DFT results

At the vdW-DF2 level, ZnEt2 adsorbed on clean ZrN(100) (coverage 0.73 × 10¹⁴ cm⁻², molecular state) shows a shortest bond from adsorbate Zn to surface N of 2.21 Å.